| compound | space group | case | theory | DOS within ~0.4 eV of E$_{F}$ [states/eV per atom] |
|---|---|---|---|---|
| Sn$_{3}$Ge$_{8}$Si | Pmm2 | substitutional phosphorus on the tin site (P$_\text{Sn}$) (next to 2 Si and 2 Sn), site fraction 1/12 | DFT-PBEsol | 0.150 |